formula & space group & case & method & remark & γ$_{surf}$ [J m-2] \\
\hline
Zr$_{6}$CO$_{2}$ (10$\bar{1}$0) & P$\bar{3}$1m, #162 & film 4.9 angstroms in thickness & DFT (LDA) & doubtful: it includes the strain energy of another functional's geometry & 1.83 \\
ilmenite-type CaSnO$_{3}$ (11$\bar{2}$0) & - & film 11.0 angstroms in thickness & DFT-HSE06 & - & 1.21 \\
CaRh$_{2}$GaGe (100) & P4/nmm, #129 & film 8.3 angstroms in thickness & r²SCAN-L & doubtful: it includes the strain energy of another functional's geometry & 1.24 \\
NbMoPt$_{4}$ (110) & Pmmm, #47 & film 6.8 angstroms in thickness & DFT-PBEsol & - & 2.21 \\
Hf2GaN & R3m & (11-20) surface, 6.3 Å film & DFT-r2SCAN & - & 1.95 \\
ZrPt4Pd & Cmcm & (010) surface, 5.9 Å film & DFT-HSE06 & doubtful: it includes the strain energy of another functional's geometry & 2.34 \\
Zr2Ru3PdSi3 & Amm2 & (010) surface, 16.3 Å film & PET-OMAD-S (machine-learned potential) & - & 2.48 \\
Zn3Se2Te & Cc & (010) surface, 12.3 Å film & Stillinger-Weber (force field) & - & 0.83 \\
PdCu$_{2}$Sn$_{4}$ (10$\bar{1}$1) & R$\bar{3}$m, #166 & film 3.7 angstroms in thickness & DFT-r2SCAN & - & 0.64 \\
Ni$_{8}$Cu$_{3}$ (100) & C2/m, #12 & film 11.3 angstroms in thickness & MACE-MPA-0 (machine-learned potential) & - & 2.71 \\
TiTaW$_{2}$ (010) & Imm2, #44 & film 4.5 angstroms in thickness & DFT-r2SCAN & - & 2.81 \\
Sc$_{3}$Zn$_{4}$Si$_{2}$ (10$\bar{1}$0) & P$\bar{6}$2m, #189 & film 11.1 angstroms in thickness & DFT-PBEsol & - & 1.72 \\
RaPbTeO6 & P312 & (11-20) surface, 5.5 Å film & DFT-HSE06 & - & 0.76 \\
LiCeCu$_{2}$P$_{2}$ (11$\bar{2}$0) & P$\bar{3}$m1, #164 & film 7.9 angstroms in thickness & DFT (LDA) & doubtful: it includes the strain energy of another functional's geometry & 1.38 \\
Mg$_{2}$Pd$_{3}$Sn (10$\bar{1}$0) & P$\bar{3}$m1, #164 & film 11.7 angstroms in thickness & DFT-HSE06 & doubtful: it includes the strain energy of another functional's geometry & 1.14 \\
TiNb2Ru6Al3 & Immm & (001) surface, 12.9 Å film & MACE-MPA-0 (machine-learned potential) & - & 2.35 \\